Calculations on tetragonal ZrH2 (pressurized to 4 GPa) with PBEsol yield a bulk resistivity × MFP, basal plane of 19.96 10⁻¹⁶ Ω m² and a c-axis resistivity–mean free path product of 18.41 10⁻¹⁶ Ω m².
With r2SCAN, we obtain for beta-Sn [I41/amd, no. 141] (+3% equibiaxial strain in (001)) a bulk resistivity × MFP, basal plane of 8.149 10⁻¹⁶ Ω m², a c-axis resistivity–mean free path product of 9.673 10⁻¹⁶ Ω m², a strain-induced change in total energy of 14.16 meV/atom and an average of the two in-plane principal stresses (tension taken as positive) of 2.692 GPa.
Calculations on tetragonal ZrCu [P4/nmm, no. 129] with PBEsol yield a bulk resistivity × MFP, basal plane of 9.301 10⁻¹⁶ Ω m² and a c-axis resistivity–mean free path product of 13.18 10⁻¹⁶ Ω m².
Calculations on fcc Ir [Fm-3m, no. 225] (+1.5% equibiaxial strain in (001)) with PBE yield a bulk resistivity × MFP, basal plane of 3.670 10⁻¹⁶ Ω m², a c-axis resistivity–mean free path product of 3.917 10⁻¹⁶ Ω m², a strain-induced change in total energy of 11.69 meV/atom and an average of the two in-plane principal stresses (tension taken as positive) of 8.002 GPa.
Calculations on cubic Pd [Fm-3m, no. 225] (+2.25% (001) biaxial strain, out-of-plane dimension fixed) with LDA yield a bulk resistivity × MFP, basal plane of 4.131 10⁻¹⁶ Ω m² and a c-axis resistivity–mean free path product of 4.174 10⁻¹⁶ Ω m².
Calculations on MgAu [P4/nmm] (on the lattice of TiAu) with PBEsol yield a bulk resistivity × MFP, basal plane of 8.473 10⁻¹⁶ Ω m² and a c-axis resistivity–mean free path product of 10.38 10⁻¹⁶ Ω m².
With PBEsol, we obtain for hexagonal TaVCN [P-6m2, no. 187] a bulk resistivity × MFP, basal plane of 18.14 10⁻¹⁶ Ω m² and a c-axis resistivity–mean free path product of 4.630 10⁻¹⁶ Ω m².
Calculations on HfMoVC2 [R3m] with r2SCAN yield a bulk resistivity × MFP, basal plane of 16.62 10⁻¹⁶ Ω m², a c-axis resistivity–mean free path product of 18.29 10⁻¹⁶ Ω m², a Poisson's ratio (Hill) of 0.248, a polycrystalline longitudinal elastic wave velocity vl of 6.652 km s⁻¹, a polycrystalline transverse sound velocity of 3.850 km s⁻¹ and a θD from elastic constants of 555.1 K.
Calculations on tetragonal ordered Nb0.5Ta0.5Al [I4/mmm, no. 139] with PBEsol yield a bulk resistivity × MFP, basal plane of 14.79 10⁻¹⁶ Ω m² and a c-axis resistivity–mean free path product of 8.403 10⁻¹⁶ Ω m².
Calculations on CaC2-type LuC2 with PBEsol yield a bulk resistivity × MFP, basal plane of 10.82 10⁻¹⁶ Ω m² and a c-axis resistivity–mean free path product of 7.810 10⁻¹⁶ Ω m².
With PW91, we obtain for alpha-Ti a bulk resistivity × MFP, basal plane of 12.66 10⁻¹⁶ Ω m² and a c-axis resistivity–mean free path product of 10.06 10⁻¹⁶ Ω m².
With PBE, we obtain for bcc Mo (under uniaxial strain of +3% in the [111] direction, other dimensions fixed) a bulk resistivity × MFP, basal plane of 6.139 10⁻¹⁶ Ω m² and a c-axis resistivity–mean free path product of 6.048 10⁻¹⁶ Ω m².